DFT results

formula; case; functional; vertical position of Cl above the clean surface's outermost atoms [Å]; d_min(Cl–Nb) [Å]; d_min(Cl–Si) [Å]; net Bader charge of Cl [e]
saddle point for Cl migration into the Si-terminated (10-12) surface of NbSi2; chlorine coverage 1.0 nm⁻², connecting the most favorable sites on the surface and at most 2.15 Å beneath it; rev-vdW-DF2; -1.77; 2.30; 2.39; -0.81